Q: What does HSE06 on r2SCAN geometries give for an O atom (bonded to 3 Ga; 2.76 Å from the defect) at an O vacancy (charge 0; the missing O was bonded to 3 Ga; nearest metals Ga at 1.6 Å, Ga at 1.7 Å, Ga at 2.1 Å, Zn at 2.8 Å and Ga at 3.0 Å) in amorphous gallium-zinc oxide (5:1 Ga:Zn) (remark: such values missed their lab check; a learned potential made the glass)?
A: The C_Q(¹⁷O) is 4.22 MHz.